First-principles data

oxygen at the symmetric [-111] tilt boundary Σ13 (431) of bcc molybdenum, number of solute atoms per unit GB area = 0.99 nm⁻²
functional: RPBE
remark: the same calculation in r2SCAN missed its lab check
strongest-binding-site segregation energy, relative to the most stable site in bulk Mo (negative if bound): -2.06 eV